With DFT (r2SCAN), we obtain for Sc2ON in R-3m a ρ of 4.46 g/cm^3, an E_compound − E_competing phases of -8 meV atom⁻¹, a cohesive energy (E_coh) of 6.69 eV/atom and a Fermi-level density of states of 0.27 per eV per atom.

Calculations on K3Na2Au3Hf4O12 in No. 12 with DFT (r2SCAN) yield a ρ of 7.89 g/cm^3, an E_compound − E_competing phases of 63 meV atom⁻¹ and a cohesive energy (E_coh) of 5.56 eV/atom.

Calculations on Sr3Nb4O12 in No. 65 with DFT (r2SCAN) yield a ρ of 5.37 g/cm^3, an E_compound − E_competing phases of -2 meV atom⁻¹, a cohesive energy (E_coh) of 6.56 eV/atom and a Fermi-level density of states of 0.21 per eV per atom.

Calculations on sodalite-type LaB3C3 with DFT (r2SCAN) yield a ρ of 5.81 g/cm^3 and a cohesive energy (E_coh) of 6.59 eV/atom.

Calculations on TlGa8Al7As16 in No. 121 with hybrid DFT (HSE06) yield a ρ of 4.78 g/cm^3 and an E_compound − E_competing phases of 14 meV atom⁻¹.

Calculations on tantalum oxide tribromide (TaOBr3) in No. 136 with r2SCAN+rVV10 yield a ρ of 5.63 g/cm^3, an E_compound − E_competing phases of -8 meV atom⁻¹ and a cohesive energy (E_coh) of 4.78 eV/atom.

With DFT (r2SCAN), we obtain for Ta2Si3As in No. 63 a ρ of 9.30 g/cm^3, an E_compound − E_competing phases of 103 meV atom⁻¹, a cohesive energy (E_coh) of 5.86 eV/atom and a Fermi-level density of states of 0.24 per eV per atom.

With DFT (r2SCAN), we obtain for TaMo5HTe8 in No. 2 a ρ of 7.45 g/cm^3, an E_compound − E_competing phases of 26 meV atom⁻¹, a cohesive energy (E_coh) of 4.08 eV/atom and a Fermi-level density of states of 0.37 per eV per atom.

With DFT (r2SCAN), we obtain for LiAu3Ti2O6 in No. 12 a ρ of 8.96 g/cm^3 and a cohesive energy (E_coh) of 5.17 eV/atom.

With r2SCAN+rVV10, we obtain for Be3ZnPo4 in No. 156 a ρ of 7.27 g/cm^3, an E_compound − E_competing phases of 25 meV atom⁻¹ and a cohesive energy (E_coh) of 3.02 eV/atom.

Calculations on Rb7Ce4GdS12 in No. 10 with r2SCAN+rVV10 yield a ρ of 4.01 g/cm^3, an E_compound − E_competing phases of 4 meV atom⁻¹ and a cohesive energy (E_coh) of 4.65 eV/atom.

With DFT (r2SCAN), we obtain for Zn3Ge7P6 in No. 115 a ρ of 4.48 g/cm^3, an E_compound − E_competing phases of 37 meV atom⁻¹ and a cohesive energy (E_coh) of 3.42 eV/atom.

With r2SCAN+rVV10, we obtain for CsMg5H11 in P-421m a ρ of 2.08 g/cm^3, an E_compound − E_competing phases of 40 meV atom⁻¹ and a cohesive energy (E_coh) of 2.35 eV/atom.

With DFT (r2SCAN), we obtain for NbReB2 in No. 38 a ρ of 11.80 g/cm^3, an E_compound − E_competing phases of 116 meV atom⁻¹, a cohesive energy (E_coh) of 7.10 eV/atom and a Fermi-level density of states of 0.41 per eV per atom.

Calculations on HfTi2Pb2C2 in No. 166 with DFT (r2SCAN) yield a ρ of 9.65 g/cm^3, a cohesive energy (E_coh) of 5.86 eV/atom and a Fermi-level density of states of 0.697 per eV per atom.

With DFT (r2SCAN), we obtain for CsSrRu4Ge2As2 in No. 123 a ρ of 6.95 g/cm^3, a cohesive energy (E_coh) of 4.65 eV/atom and a Fermi-level density of states of 0.381 per eV per atom.